Simulation summary

At the r2SCAN meta-GGA level, the V(N)[0] defect in monoclinic Al8C3N4 [Cm] (N-rich) shows a formation energy E_f of 5.21 eV. According to r²SCAN+rVV10, monoclinic Sc33As8S32 [C2/m] has a K0 of 66 GPa. At the r2SCAN meta-GGA level, monoclinic Ni5Pt10CuZn3Al [Pm] shows a K0 of 218 GPa. When Na2TiO3 (cubic, Fm-3m) is measured, the formation enthalpy is -1552.7 kJ/mol (298 K). At the r2SCAN meta-GGA level, monoclinic Na2TiO3 [Cc] shows a formation energy of -2.61 eV/atom. According to r²SCAN+rVV10, the hexagonal lanthanum sesquioxide (0001) surface [P6_3mc] has a surface energy γ of 0.55 J/m^2. At the HSE06 hybrid DFT level, rhombohedral Sr5TeSe4 [R-3m] shows a calculated minimum direct band gap of 3.11 eV and a calculated fundamental gap including spin–orbit effects of 2.22 eV. At the r²SCAN+rVV10 level, tetragonal BaAc6Sb4Te2Se [I4/mmm] shows an E_surf for the lowest-energy termination of the most easily formed face of 0.47 J/m^2 and a Φ (lowest-energy face, lowest-energy termination) of 1.51 eV. According to r2SCAN meta-GGA, the cubic Pr3Ru4Ge13 (110) surface [Pm-3n] has a work function φ of 4.04 eV. According to r2SCAN meta-GGA, hexagonal ScRhGe [P-62m] has a formation energy of -1.06 eV/atom. According to HSE06 hybrid DFT, NiCrP2S6 [P21] has a calculated bandgap of 1.11 eV. At the band alignment in G0W0 (on r²SCAN's bands) level, the rhombohedral Lu3O3(OH)Se (0001) surface [R-3m] shows a G₀W₀ ionization energy (IE) of the lowest-energy facet of 3.35 eV and an EA (G0W0) of -0.31 eV. At the DD-r²SCANH with spin-orbit coupling level, triclinic Mg5PtV12O36 [P-1] shows a calculated bandgap of 2.34 eV. At the r²SCAN+rVV10 level, orthorhombic Nb3S4 [Pnnm] shows a magnetization M of 0.00 μB per atom. At the r²SCAN+rVV10 level, tetragonal AgCuIn2Te4 [I-42m] shows a formation energy of -0.33 eV/atom. At the G0W0 with spin-orbit coupling level, rhombohedral MgIn2N2 [R-3m] shows a calculated bandgap of 1.02 eV. According to r2SCAN meta-GGA, rhombohedral Re6GaAs13 [R3m] has a magnetization M of 0.00 μB per atom. At the HSE06 hybrid DFT level, tetragonal NaGa5S8 [P-4] shows a calculated minimum direct band gap of 2.69 eV and a calculated fundamental gap including spin–orbit effects of 2.67 eV. At the r2SCAN meta-GGA level, ZrTi5N4 [C2/m] shows a V/N of 11.9 Å³/atom. According to r²SCAN+U, the (010) surface of BaCuO2 [Cmcm] has an IP of 3.04 eV. According to r²SCAN+rVV10, tetragonal LiAl7As6S2 [P-4m2] has a calculated bandgap of 1.91 eV. At the r2SCAN meta-GGA level, the (110) surface of PbB2O4 [Pccn] shows a surface energy γ of 0.14 J/m^2. At the r2SCAN meta-GGA level, tetragonal Co3BeAl2 [P4/mmm] shows a current spin polarization (I_maj − I_min)/(I_maj + I_min) of 0.00 %, a lowest intraband plasma frequency over all polarization directions of 3.78 eV, a maximum plasma frequency over all directions of 4.84 eV, a ρ0λ of 13.8 10⁻¹⁶ Ω m², a resistivity × electron MFP, best axis of 11.9 10⁻¹⁶ Ω m² and a highest ρλ among the transport axes of 20.8 10⁻¹⁶ Ω m². According to r²SCAN+rVV10, CaAg2SiS4 [I222] has a K0 of 55 GPa. At the r²SCAN+rVV10 level, the hexagonal niobium digermanide (10-11) surface [P6_222] shows a work function φ of 4.61 eV. At the r²SCAN+rVV10 level, orthorhombic BaZnS2 [Pnma] shows a V/N of 24.4 Å³/atom. According to r²SCAN-L, cubic distrontium germanide [Fm-3m] has a formation energy of -0.60 eV/atom. According to r²SCAN+rVV10, trigonal KTh2Sb3 [P-3m1] has a magnetization M of 0.00 μB per atom. According to r2SCAN meta-GGA, hexagonal Ca5Si3 [P6_3/mcm] (remark: the magnetic order is undecided) has a magnetization M of 0.04 μB per atom. At the HSE06 hybrid DFT level, LiMgAl3P4 [Pmn21] shows a calculated minimum direct band gap of 2.65 eV. At the r²SCAN+U+rVV10 level, the triclinic ZnMo3F20 (021) surface [P-1] (remark: about 0.8 eV more on a face of like energy) shows an ionisation potential from a semi-local functional of 9.32 eV and a χ (semilocal DFT) of 6.89 eV. At the HSE06 hybrid DFT level, monoclinic BaPt3P2 [C2/m] shows a calculated bandgap of 0.24 eV. According to DFT (PBEsol), the tetragonal PdPt3Hg4 (110) surface [P4/mmm] has a surface energy γ of 1.09 J/m^2.